Ba4SnS5 in R-3m, rhombohedral was studied in r2SCAN+rVV10, where its density ρ equals 4.44 g/cc, its ΔE vs. competing phases equals 66 meV per atom and its cohesive energy equals 4.79 eV per atom. the SbAsSe3(103) surface in Pnma, orthorhombic was studied in r2SCAN+rVV10, where its γ_surf equals 0.28 J/m2. Cu4Al7SbO16 in P2/m, monoclinic was studied in PBE0, where its formation enthalpy equals -2.24 eV per atom. Within r2SCAN, HfTi2C in Cmmm, orthorhombic is found to have a cell volume per atom of 15.6 Å³/atom. Within r2SCAN, the (22-1) surface of VSiO3 in C2/c is found to have a γ_surf of 1.22 J/m2. Within r2SCAN+rVV10, MnAs2O6 in P-31m, trigonal is found to have a density ρ of 5.38 g/cc, a ΔE vs. competing phases of -35 meV per atom and a cohesive energy of 4.56 eV per atom. Within r2SCAN, HoTiGe in P4/nmm, tetragonal (species: O2) is found to have an energy release (−ΔE) on reactive uptake of O2 of 12.23 eV per molecule and a first-step O2 uptake by mass of 3.9 %. Within PET-MAD, Rh10GeAs4 in R-3m, rhombohedral (temperature: 1600) is found to have a thermal expansion anisotropy (α_max − α_min along the cell axes) from 300 K to 1600 K in MD with a universal potential of 0.1 10⁻⁶/K.